Calculated properties

compound & system & theory & remark & result \\
\hline
Si–Si bond scission in SiH$_{3}$-SiH$_{3}$ (Si cluster model) by aqueous OH⁻ & 2 further explicit waters, etchant at 1 mol/L, associative path & PBE0-D3(BJ)/SMD//B3LYP-D4 & this method missed its lab check; in ωB97M-V/SMD it lies below a neighboring minimum, so is no barrier from that side & ΔG$_{TS2}$ (Si-Si breaking, T = 25 °C, relative to the free reactants) 29.4 kJ mol⁻¹ \\
aqueous-phase oxidation of Zn(OH)(H$_{2}$O)$_{2}$-TeH (a model cluster for ZnTe) with Br$_{2}$ at the Zn-Te bond & 3 further explicit waters, etchant at 1 mol/L, multistep oxidation & ωB97M-V/C-PCM//B3LYP-D4 & this method missed its lab check; no saddle was found, so a constrained structure stands in for it; in ωB97M-V/SMD it lies below a neighboring minimum, so is no barrier from that side; includes the metal's uptake of water; the metal may hold too few waters & ΔG$_{TS2}$ (Br-Br breaking, T = 25 °C, relative to the free reactants) -88.0 kJ mol⁻¹; Gibbs free energy of TS3 (Te-Br bond formation) relative to the separated reactants at 25 °C -123.2 kJ mol⁻¹ \\
aqueous-phase acidic Si–Br hydrolysis with H$_{3}$O⁺ in a Si(SiH$_{3}$)$_{3}$–Br cluster representing silicon after halogen etching & 4 further explicit waters, etchant at 1 mol/L, associative path & LC-ωPBE-D3(BJ)/SMD//B3LYP-D4 & this method missed its lab check; in ωB97M-V/SMD it lies below a neighboring minimum, so is no barrier from that side; probably too high, as the hydronium must stay beside the bond & G(TS2) − G(separated reactants) for Si–Br bond breaking with H transfer at 25 °C 40.7 kJ mol⁻¹ \\
Ge–Si bond oxidation reaction between GeH$_{2}$(OH)-SiH$_{3}$ (cluster representation of SiGe) and the aqueous H$_{2}$O$_{2}$/HCl system & 3 further explicit waters, etchant at 1 mol/L, its parts already together, multistep oxidation & ωB97M-V/C-PCM//B3LYP-D4 & this method missed its lab check; no saddle was found, so a constrained structure stands in for it & Gibbs energy of the Ge–Si cleavage transition state (TS2) at 25 °C measured from the reactants at infinite separation 57.8 kJ mol⁻¹ \\